{"compound": "post-reactive complex for MoOF4 + AlH(CH3)2 → MoH(O)F3 + Al(CH3)2F (ligand exchange, gas phase)", "system": "S = 0", "method": "ωB97X-D3(BJ)", "Mo-F distance (bond that the reaction breaks) [Å]": 4.26, "Mo-F Mayer bond order (bond that the reaction breaks)": 0.00, "Al-H distance (bond that the reaction breaks) [Å]": 3.13, "Al-H Mayer bond order (bond that the reaction breaks)": 0.00, "Mo-H distance (bond that the reaction forms) [Å]": 1.66, "Mo-H Mayer bond order (bond that the reaction forms)": 0.93}
{"compound": "the gas-phase reaction MoOF4 + Si(OH)(CH3)(OSiH3)2 → MoO(OSi(CH3)(OSiH3)2)F3 + HF", "system": "second reactant: a molecular model of a silanol beside a methyl; surface modeled: a low-k organosilicate", "method": "ωB97X-D3(BJ)", "Mo-F distance (reacting bond in the first reactant) [Å]": 1.84, "Mo-F Mayer bond order (reacting bond in the first reactant)": 0.90, "Hirshfeld charge on the Mo in the first reactant [e]": 1.13, "H-O distance (reacting bond in the second reactant) [Å]": 0.96, "H-O Mayer bond order (reacting bond in the second reactant)": 0.93}
{"compound": "gas-phase conversion of MoOF4 to MoO(NH2NH)F3 via protonolysis by N2H4 with release of HF", "method": "ωB97X-D3(BJ)", "Mo-F distance (reacting bond in the first reactant) [Å]": 1.84, "Mo-F Mayer bond order (reacting bond in the first reactant)": 0.90, "Hirshfeld charge on the Mo in the first reactant [e]": 1.13, "H-N distance (reacting bond in the second reactant) [Å]": 1.02, "H-N Mayer bond order (reacting bond in the second reactant)": 0.99}
{"compound": "encounter complex in the gas-phase protolytic reaction of MoOF4 with HCOOH yielding MoO(HCOO)F3 and HF", "system": "S = 0", "method": "ωB97X-D3(BJ)", "Mo-F distance (bond that the reaction breaks) [Å]": 1.90, "Mo-F Mayer bond order (bond that the reaction breaks)": 0.73, "H-O distance (bond that the reaction breaks) [Å]": 0.99, "H-O Mayer bond order (bond that the reaction breaks)": 0.91, "Mo-O distance (bond that the reaction forms) [Å]": 2.37, "Mo-O Mayer bond order (bond that the reaction forms)": 0.28}
{"compound": "gas-phase reaction MoOF4 + cyclo[CH2SiH2CH2SiH2] → MoO(CH2SiH2CH2SiH2F)F3", "system": "second reactant: a molecular model of a carbosilane ring of two Si; surface modeled: a low-k organosilicate", "method": "ωB97X-D3(BJ)", "Mo-F distance (reacting bond in the first reactant) [Å]": 1.84, "Mo-F Mayer bond order (reacting bond in the first reactant)": 0.90, "Hirshfeld charge on the Mo in the first reactant [e]": 1.13, "Si-C distance (reacting bond in the second reactant) [Å]": 1.89, "Si-C Mayer bond order (reacting bond in the second reactant)": 1.03, "Hirshfeld charge on the Si at the reaction site in the second reactant [e]": 0.34}
{"compound": "the transition state of the gas-phase reaction MoOF4 + Si(NH2)4 → MoO(NHSi(NH2)3)F3 + HF", "system": "singlet path; second reactant: a molecular model of an amino group; surface modeled: silicon nitride", "method": "ωB97X-D3(BJ)", "Mo-F distance (breaking bond) [Å]": 2.33, "Mo-F Mayer bond order (breaking bond)": 0.37, "H-N distance (breaking bond) [Å]": 1.34, "H-N Mayer bond order (breaking bond)": 0.34, "Mo-N distance (forming bond) [Å]": 2.05, "Mo-N Mayer bond order (forming bond)": 0.82}
{"compound": "gaseous MoOF2", "method": "PBE0-D3(BJ)", "Mo-F distance (centre to ligand) [Å]": 1.873, "Mo-O distance (centre to ligand) [Å]": 1.648, "intrinsic atomic orbital charge on the central Mo [e]": 1.56, "Bader charge on the central Mo [e]": 2.15}
{"compound": "pre-reactive complex in the gas-phase reaction of MoOF4 with Si(NH2)4 to form MoO(NHSi(NH2)3)F3 and HF", "system": "singlet; second reactant: a molecular model of an amino group; surface modeled: silicon nitride", "method": "ωB97X-D3(BJ)", "Mo-F distance (bond that the reaction breaks) [Å]": 1.85, "Mo-F Mayer bond order (bond that the reaction breaks)": 0.90, "H-N distance (bond that the reaction breaks) [Å]": 1.02, "H-N Mayer bond order (bond that the reaction breaks)": 0.92, "Mo-N distance (bond that the reaction forms) [Å]": 2.40, "Mo-N Mayer bond order (bond that the reaction forms)": 0.42}
{"compound": "an intermediate of the gas-phase ligand exchange MoO2F2 + AlH3 → MoH(O)2F + AlH2F", "system": "singlet, whose only reacting bonds are the old Mo-F and the new Mo-H, off the path", "method": "ωB97X-D3(BJ)", "Mo-F distance (bond that the reaction breaks) [Å]": 1.84, "Mo-F Mayer bond order (bond that the reaction breaks)": 0.86, "Al-H distance (bond that the reaction breaks) [Å]": 3.30, "Al-H Mayer bond order (bond that the reaction breaks)": 0.00, "Mo-H distance (bond that the reaction forms) [Å]": 1.67, "Mo-H Mayer bond order (bond that the reaction forms)": 0.95}
{"compound": "gas-phase reaction MoF6 + Si(NH2)4 → Mo(NH2)F5 + SiF(NH2)3", "system": "second reactant: a molecular model of an amino group; surface modeled: silicon nitride", "method": "ωB97X-D3(BJ)", "Mo-F distance (reacting bond in the first reactant) [Å]": 1.82, "Mo-F Mayer bond order (reacting bond in the first reactant)": 0.97, "Hirshfeld charge on the Mo in the first reactant [e]": 1.15, "Si-N distance (reacting bond in the second reactant) [Å]": 1.72, "Si-N Mayer bond order (reacting bond in the second reactant)": 1.18, "Hirshfeld charge on the Si in the second reactant [e]": 0.46}
{"compound": "abstraction TS for MoOF4(g) + SiCl3(g) → MoOF3(g) + SiCl3F(g)", "system": "S = 1/2 pathway", "method": "ωB97X-D3(BJ)", "Mo-F distance (breaking bond) [Å]": 1.88, "Mo-F Mayer bond order (breaking bond)": 0.74, "Si-F distance (forming bond) [Å]": 2.56, "Si-F Mayer bond order (forming bond)": 0.11}
{"compound": "product complex for MoOF4 + Si(CH3)(OSiH3)3 → MoO(CH3)F3 + SiF(OSiH3)3 in the gas phase", "system": "singlet; second reactant: a molecular model of a methyl; surface modeled: a low-k organosilicate", "method": "ωB97X-D3(BJ)", "Mo-F distance (bond that the reaction breaks) [Å]": 2.61, "Mo-F Mayer bond order (bond that the reaction breaks)": 0.12, "Si-C distance (bond that the reaction breaks) [Å]": 4.53, "Si-C Mayer bond order (bond that the reaction breaks)": 0.00, "Mo-C distance (bond that the reaction forms) [Å]": 2.12, "Mo-C Mayer bond order (bond that the reaction forms)": 1.11}